First-principles data

Experiment gives ZnSe (zincblende, F-43m) at ambient pressure an electron mass of 0.14 m_e (300 K). wurtzite zinc selenide (P = 2 GPa) was studied in PBE, where its electron effective mass m* equals 0.10 mₑ. Ge4S2SeTe (space group Pm) (+2% biaxial strain in the (001) plane) was studied in GLLB-SC, where its electron effective mass m* equals 0.27 mₑ. monoclinic aluminum gallium oxide (AlGa₃O₆) (space group Cm) (-1% isotropic strain within the (010) plane) was studied in PBE+D3(BJ), where its electron effective mass m* equals 0.28 mₑ. Within rSCAN, SnZnO2 (space group P21/m) is found to have an electron effective mass m* of 0.47 mₑ. Within PBE+D3(BJ), CuAlO2 (space group R3m) (at 4.5 GPa) is found to have an electron effective mass m* of 0.45 mₑ. In the lab, WO3 (P21/c) shows an electron mass of 0.9 m_e (298 K, approximate value). monoclinic tungsten trioxide (space group P2₁/c) was studied in PBEsol (remark: doubtful), where its electron effective mass m* equals 0.44 mₑ. 3R-ScAgO₂ was studied in PBE, where its electron effective mass m* equals 0.58 mₑ. monoclinic gallium aluminum antimonide (GaAl₄Sb₅) (space group Cm) was studied in r2SCAN, where its electron effective mass m* equals 0.22 mₑ. Within PBE, Ta2NbVO10 (space group Amm2) (remark: doubtful) is found to have an electron effective mass m* of 1.33 mₑ. tetragonal lutetium tantalate (LuTaO₄) (space group P4̄m2) was studied in LDA (remark: doubtful), where its electron effective mass m* equals 0.65 mₑ. Within TASK, monoclinic indium gallium yttrium nitride (In₂GaYN₄) (space group Pm) is found to have an electron effective mass m* of 0.17 mₑ. trigonal InGa₃Se₃S (space group P3m1) (+1% isotropic strain within the (0001) plane) was studied in r²SCAN+rVV10, where its electron effective mass m* equals 0.15 mₑ. Within PBEsol, LiScO2 (space group P41212) is found to have an electron effective mass m* of 0.61 mₑ. monoclinic CsRbZrBr₃I₃ (space group C2) was studied in rSCAN (remark: doubtful), where its electron effective mass m* equals 1.35 mₑ. Within LDA, monoclinic MgPb₃S₂Se₂ (space group Cm) is found to have an electron effective mass m* of 0.22 mₑ. Within PBE, rhombohedral Hf₃Si₃N₈ (space group R3) is found to have an electron effective mass m* of 0.91 mₑ.